Calculated properties

With optB88-vdW//r²SCAN+rVV10, we obtain for the reaction [C2H5O]* + Ru(EtCp)2 → EtCp* + [C2H5O]Ru(EtCp) (Ru(EtCp)2 = bis(ethylcyclopentadienyl)ruthenium) at a full inhibitor layer of ethanol (bound by EtOH + OH* → C2H5O* + H2O; 4.1 per nm²), less one molecule per cell, on amorphous TiO2 with 4.1×10¹⁴ OH/cm² (surface cell area 1.46 nm²) (remark: not checked against measurements; one patch of a glass that a learned potential made; the separated products may be too high) a reaction energy from the separated reactants to the separated products of 2.22 eV.
With RPBE//rev-vdW-DF2, we obtain for the reaction NH3* → NH2* + H* on Ir(111) precovered with 1.9 (EtCp) per nm² (1.61 nm² cell) (remark: not checked against measurements) a reaction energy with each species adsorbed separately of 0.26 eV.
With rev-vdW-DF2, we obtain for the reaction Al(N(CH3)2)Cl2* → AlCl2* + N(CH3)2* on Al-terminated θ-CuAl2(001) (remark: this method puts whole depositions too far uphill) a reaction energy with each species adsorbed separately of 0.53 eV.
Calculations on Mo(acac)3 → Mo(CH3C(O)CC(CH3)O)(acac)2 + H (reactant and products adsorbed on Mo(110)) (acac: acetylacetonate) with optB88-vdW//rev-vdW-DF2 (remark: this method puts whole depositions too far uphill) yield a reaction energy with each species adsorbed separately of -0.25 eV.
Calculations on the reaction CF* → C* + F* on Rh(211) with optB88-vdW//rev-vdW-DF2 (remark: not checked against measurements) yield a reaction energy with each species adsorbed separately of -0.57 eV.
With RPBE//rev-vdW-DF2, we obtain for the reaction Ti(N(CH3)2)(NH2)(Cp)* → Ti(N(CH3)2)Cp(NH)* + H* on N/Ti-terminated TiN(100) (remark: this method puts whole depositions too far uphill) a reaction energy with each species adsorbed separately of 0.26 eV.
Calculations on scission of surface-bound SiCl(CH3)2 into surface-bound SiClCH3 and CH3 on Co(0001) with rev-vdW-DF2 (remark: not checked against measurements) yield a reaction energy with each species adsorbed separately of -0.06 eV.
Calculations on the reaction Ru(hfac)2(CO)2* → Ru(hfac)2(CO)* + CO* on Ru(0001) (hfac: hexafluoroacetylacetonate) with rev-vdW-DF2 (remark: this method puts whole depositions too far uphill) yield a reaction energy with each species adsorbed separately of -1.63 eV.
Calculations on the reaction Ta(CH3)2(NH2)Cl2* → Ta(CH3)(NH2)Cl2* + CH3* on N-terminated ε-TaN(10-11) with optB88-vdW//rev-vdW-DF2 (remark: this method puts whole depositions too far uphill) yield a reaction energy with each species adsorbed separately of -0.98 eV.
With RPBE//rev-vdW-DF2, we obtain for the reaction Ti(N(CH3)2)(Cp)* → Ti(N(CH3)2)* + (Cp)* on Al-terminated Al3Ti(110) (remark: this method puts whole depositions too far uphill; the program warned about an electronic state) a reaction energy with each species adsorbed separately of 1.36 eV.
With r²SCAN+rVV10//rev-vdW-DF2, we obtain for the reaction Co(CH3NC(CH3)NCH2)* → Co* + CH3NC(CH3)NCH2* on Co/Si-terminated CoSi(100) precovered with 6.8 SiCl per nm² (supercell area of 1.17 nm²) (remark: this method puts whole depositions too far uphill; the energy of spin polarization is rev-vdW-DF2's; the layer rearranges into a higher form than its reference, and a lower one may exist; an adsorbed state may be short-lived; the layer has a lower arrangement that the search missed; the slab's lower magnetic state isn't used) a reaction energy with each species adsorbed separately of -0.48 eV.
Calculations on the reaction O-H* + Hf(OiPr)4 → O-Hf(OiPr)3* + iPrOH (Hf(OiPr)4 = tetraisopropoxohafnium) at a full inhibitor layer of acetic acid (bound by AcOH + OH* → C2H3O2* + H2O; 3.4 per nm²), less one molecule per cell, on amorphous SiO2 with 4.1×10¹⁴ OH/cm² (surface cell area 1.45 nm²) with r²SCAN+rVV10 (remark: not checked against measurements; one patch of a glass that a learned potential made; the separated products may be too high; the slab has a lower form) yield a reaction energy from the separated reactants to the separated products of -0.85 eV.
With rev-vdW-DF2, we obtain for TiF2* + H* → TiF* + HF* on Si-terminated C54-TiSi2(111) (remark: this method puts whole depositions too far uphill) a reaction energy with each species adsorbed separately of 1.21 eV.
Calculations on the reaction SiClOCH(CH2N(CH3)2)(CH3)* → SiOCH(CH2N(CH3)2)(CH3)* + Cl* on Ni/Si-terminated NiSi(010) (axes b < a < c) with RPBE//rev-vdW-DF2 (remark: not checked against measurements) yield a reaction energy with each species adsorbed separately of -0.34 eV.
With HSE06-D3(BJ)//r²SCAN+rVV10, we obtain for the etch step (*Ge)2(*GeBr)GeBr → the surface without it + GeBr2(g) (GeBr2 leaving, with its neighbour's Br; once the site has reacted with 1 Br2) on bare Ge(100), with buckled dimers (p(2×2)) (1.28 nm² cell) (remark: r2SCAN+rVV10 missed its lab check on desorption; for the first to leave a perfect terrace) an E_rxn to the isolated products of 4.34 eV.
With RPBE//rev-vdW-DF2, we obtain for the reaction Mo(NH2)Cp2* → Mo(NH2)(Cp)* + (Cp)* on Mo/N-terminated β-Mo2N(001) (remark: this method puts whole depositions too far uphill) a reaction energy with each species adsorbed separately of -0.71 eV.
With rev-vdW-DF2, we obtain for loss of one H atom from adsorbed SiH3CH2CHCH2 to the surface, forming SiH2CH2CHCH2* and H*, on Si-terminated CoSi2(111) (remark: not checked against measurements) a reaction energy with each species adsorbed separately of -1.02 eV.
With optB88-vdW//rev-vdW-DF2, we obtain for the bond scission of adsorbed SiH3 that gives SiH2* and H* on nickel (111) (remark: not checked against measurements) a reaction energy with each species adsorbed separately of -0.28 eV.
Calculations on the reaction [C2H3O2]* + HfCp2Cl2 → Cl* + [C2H3O2]Hf(C5H5)2Cl* (HfCp2Cl2 = dichlorobis(cyclopentadienyl)hafnium) at a full inhibitor layer of acetic acid (bound by AcOH + OH* → C2H3O2* + H2O; 6.7 per nm²) on amorphous HfO2 with 6.7×10¹⁴ OH/cm² (surface cell area 1.19 nm²) with rev-vdW-DF2//r²SCAN+rVV10 (remark: not checked against measurements; in the adsorbed product the ligand only bridges to the surface; one patch of a glass that a learned potential made) yield a reaction energy from the separated reactants to the adsorbed products of 0.39 eV.
Calculations on the reaction SiHCl* → SiH* + Cl* on Si-terminated MnP-type RhSi(011) (axes b < a < c) with optB88-vdW//rev-vdW-DF2 (remark: not checked against measurements) yield a reaction energy with each species adsorbed separately of -0.04 eV.
With rev-vdW-DF2//r²SCAN+rVV10, we obtain for the reaction AlMe3 → C3H8Al* + H* (by C-H scission; AlMe3 = trimethylaluminium) at a full inhibitor layer of bis(dimethylamino)dimethylsilane (bound by SiMe2(NMe2)2 → SiC4H12N* + C2H6N*; 1.3 per nm²) on bare W(110) (1.48 nm² cell) (remark: not checked against measurements) a reaction energy from the separated reactants to the adsorbed products of -1.05 eV.
With r²SCAN+rVV10, we obtain for the reaction [C5H7O2]* + Mo(MeCp)(CO)2(NO) → [C5H7O2]Mo(MeCp)(CO)(NO)* + CO (Mo(MeCp)(CO)2(NO) = dicarbonyl(methylcyclopentadienyl)(nitrosyl)molybdenum) at a full inhibitor layer of acetylacetone (enol) (bound by Hacac + NH2* → C5H7O2* + NH3; 3.4 per nm²), less one molecule per cell, on amorphous Si3N4 with 4.3×10¹⁴ cm⁻² NH2 and 4.3×10¹⁴ cm⁻² NH (surface cell area 1.16 nm²) (remark: not checked against measurements; its edge-sharing tetrahedra may be unusually reactive; one patch of a glass that a learned potential made; the slab has a lower form) a reaction energy from the separated reactants to the adsorbed products of 0.20 eV and a reaction energy from the separated reactants to the separated products of 0.48 eV.
With optB88-vdW//rev-vdW-DF2, we obtain for the reaction CH2CHCHO* + O* → CHCHCHO* + OH* on Cu(111) (remark: not checked against measurements) a reaction energy with each species adsorbed separately of 0.00 eV.
Calculations on the reaction Zr-O + HCl → Zr-Cl + H-O of one molecule with one Zr-O bond in non-crystalline ZrO2 (lowest among the bonds of this kind examined) with r²SCAN+rVV10 (remark: this method missed its lab check on reaction energies; a learned potential made the glass; the search is unsure in glasses with a metal; includes a lasting rearrangement of the glass) yield a ΔEr with respect to the isolated gas molecule and the empty glass host (exothermic if < 0) of -0.75 eV.
With RPBE//rev-vdW-DF2, we obtain for the reaction SiBrN(CH3)2* → SiN(CH3)2* + Br* on Si-terminated hexagonal MoSi2(10-11) (remark: not checked against measurements; the surface itself rearranges) a reaction energy with each species adsorbed separately of -0.51 eV.
With r²SCAN+rVV10, we obtain for the reaction O-H* + MoCl5 → O-MoCl4* + HCl at a full inhibitor layer of bis(dimethylamino)dimethylsilane (bound by SiMe2(NMe2)2 + H* → SiC4H12N* + C2H7N; 1.4 per nm²) on Cu2O(100) with 5.6 bridging OH/nm² (model of native copper oxide) (surface cell area 1.43 nm²) (remark: not checked against measurements) a reaction energy from the separated reactants to the adsorbed products of -2.36 eV and a reaction energy from the separated reactants to the separated products of -1.86 eV.
Calculations on the reaction Br* + H* → HBr(g) (recombinative desorption) at two neighbouring atoms of a step's edge (Si-Br and Si-H) on stepped Si(001)-(2×1) with nonrebonded SB steps, H-terminated except at the reaction site (4.73 nm² supercell) with HSE06-D3(BJ)//r²SCAN+rVV10 (remark: not checked against measurements; its electronic state is in doubt) yield an energy of reaction to the separated products of 3.22 eV.
Calculations on the reaction Ti(N(CH3)2)2(C2H5)Cl* → Ti(N(CH3)2)2(C2H4)Cl* + H* on Al-terminated γ-TiAl(110) with rev-vdW-DF2 (remark: this method puts whole depositions too far uphill) yield a reaction energy with each species adsorbed separately of 0.15 eV.
With r²SCAN+rVV10//rev-vdW-DF2, we obtain for breakdown of AlH(CH3)2 already adsorbed on Al/Rh-terminated RhAl(110) into AlH(CH3)* and CH3* (remark: this method puts whole depositions too far uphill; a bond is so stretched that an adsorbate may be little more than its pieces) a reaction energy with each species adsorbed separately of -0.35 eV.
With optB88-vdW//rev-vdW-DF2, we obtain for the dissociation of adsorbed SiI2N(CH3)2 into adsorbed N(CH3)2 and SiI2 on the Si-terminated (112) surface of tetragonal WSi2 (remark: not checked against measurements; a pose with a barely broken bond is lower) a reaction energy with each species adsorbed separately of -0.05 eV.
Calculations on the reaction GeH3* → GeH2* + H* (decomposition of an adsorbed fragment; the group's H moves to a surface Ge atom that is three or more bonds from its site, and its Ge atom bonds to a surface Ge atom that is two bonds from its site) at the two atoms of one dimer (Ge-GeH3 and Ge-H) on otherwise bare Si(001)-2×1 with a single-atomic-layer Ge termination (2.36 nm² supercell) with r²SCAN+rVV10 (remark: not checked against measurements) yield a ΔE_rxn, product at the best site found of -0.50 eV.
With optB88-vdW//r²SCAN+rVV10, we obtain for the reaction O-[C3H9Si]* + HfCl4 → O-HfCl3* + [C3H9Si]Cl at a full inhibitor layer of (dimethylamino)trimethylsilane (bound by SiMe3(NMe2) + H* → SiC3H9* + C2H7N; 3.4 per nm²), less one molecule per cell, on amorphous InGaZnO4 with 6.9 OH per nm² (1.16 nm² cell) (remark: not checked against measurements; includes a rearrangement of the surface; one patch of a glass that a learned potential made; the slab has a lower form) a reaction energy from the separated reactants to the separated products of -0.50 eV.